Computed values

Q: What does MS2 give for Ta2W2GeSi7 (space group #44) ((1+1) SL)?
A: The density of states within about 0.4 eV of the Fermi energy is 0.241 states/eV per atom.

Task: estimate the r2SCAN result for TiWCo4 (space group #216).
Answer: density of states within about 0.4 eV of the Fermi energy 1.024 states/eV per atom, spin polarisation of the electronic states near the Fermi level -12.51 % and max. atomic spin moment ms 1.542 Bohr magnetons